First-principles data

With r²SCAN, we obtain for α-Ga2O3 (R-3c) with Mo on 3.12% of the Ga sites (1.3×10²¹ cm⁻³) (periodic array of neutral dopants, at the undoped r2SCAN lattice) (remark: not checked against measurements) a mean Δa/a0 (free cell) of 0.274 %, a relative c-axis expansion expected on cell optimization of 0.243 %, an eigenstrain perpendicular to the c axis of 0.289 %, a Δa/a per unit doping concentration of 2.11 Å³ and a calculated bandgap variation arising from impurity-induced lattice strain alone of -0.092 eV.